Compound  Case  Method  Remark  Result
Ag_n (n = 2) on O-precovered Mo(110) (½ ML O in threefold hollows, 2×1 periodicity)  minimum-energy configuration found, non-reacted with the surface  RPBE  the same calculation in r2SCAN+rVV10 missed its lab check; rests on an intact structure that is metastable against reacting with the surface  binding energy per atom relative to isolated adatoms (positive = bound) 0.09 eV; ΔE for detaching one adatom to infinite separation on the surface 0.18 eV; formation energy per metal atom (reference: bulk metal) 0.43 eV; binding energy per atom relative to free atoms (positive = bound) 1.59 eV
4-atom zinc nucleus on clean θ-TaN(0001) (Ta-terminated)  minimum-energy configuration found, non-reacted with the surface  RPBE  the same calculation in r2SCAN+rVV10 missed its lab check; a larger cell may hold a lower, longer shape  binding energy per atom relative to isolated adatoms (positive = bound) -0.05 eV; ΔE for detaching one adatom to infinite separation on the surface -0.07 eV; formation energy per metal atom (reference: bulk metal) -0.61 eV; binding energy per atom relative to free atoms (positive = bound) 1.35 eV; dissociation energy into adsorbed 2-atom and 2-atom clusters 0.01 eV
palladium cluster (n = 6) on a bare TaC(100) substrate  minimum-energy configuration found, non-reacted with the surface  r2SCAN+rVV10  this method missed its lab check  binding energy per atom relative to isolated adatoms (positive = bound) 0.55 eV; ΔE for detaching one adatom to infinite separation on the surface 0.72 eV; binding energy per atom relative to free atoms (positive = bound) 4.17 eV; dissociation energy into adsorbed 4-atom and 2-atom clusters 0.72 eV; dissociation energy into adsorbed 3-atom and 3-atom clusters 0.98 eV
Ag_3 cluster on β-Si3N4(10-10) with 4.5 NH2 and 4.5 NH groups per nm²  minimum-energy configuration found, non-reacted with the surface  DFT (PBEsol)  the same calculation in r2SCAN+rVV10 missed its lab check  binding energy per atom relative to isolated adatoms (positive = bound) 1.17 eV; formation energy per metal atom (reference: bulk metal) 1.37 eV; binding energy per atom relative to free atoms (positive = bound) 1.72 eV
a 4-atom Bi cluster on bare RuO2(110)  lowest form found, unreacted with the surface  r2SCAN+rVV10  this method missed its lab check; the slab's magnetism may be an artefact  binding energy per atom relative to isolated adatoms (positive = bound) 0.45 eV; ΔE for detaching one adatom to infinite separation on the surface 0.57 eV; binding energy per atom relative to free atoms (positive = bound) 2.91 eV; dissociation energy into adsorbed 2-atom and 2-atom clusters 0.02 eV
6-atom Pd cluster on a free-standing MoS2 monolayer with 1/16 of the top-layer S atoms removed  minimum-energy configuration found, non-reacted with the surface  HSE06+D3(BJ)//r2SCAN+rVV10  the same calculation in r2SCAN+rVV10 missed its lab check; each separated part has a vacancy of its own  binding energy per atom relative to isolated adatoms (positive = bound) -1.35 eV; dissociation energy into adsorbed 4-atom and 2-atom clusters -0.79 eV
cluster of 2 Nb atoms on Ru(0001) precovered with 0.25 ML of O at hcp sites in a (2×2) pattern  most stable structure found, including reactions with the surface  r2SCAN+rVV10  this method missed its lab check; it reacts with the surface, and a lower structure may well be missing; the slab's magnetism may be an artefact  binding energy per atom relative to isolated adatoms (positive = bound) 0.95 eV; formation energy per metal atom (reference: bulk metal) -1.45 eV; binding energy per atom relative to free atoms (positive = bound) 8.21 eV
Bi_3 on hydroxylated α-Al2O3(0001) (15.3 bridging OH nm⁻²)  minimum-energy configuration found, non-reacted with the surface  rev-vdW-DF2  the same calculation in r2SCAN+rVV10 missed its lab check; the flat form isn't level  binding energy per atom relative to isolated adatoms (positive = bound) 1.51 eV; ΔE for detaching one adatom to infinite separation on the surface 2.07 eV; binding energy per atom relative to free atoms (positive = bound) 2.04 eV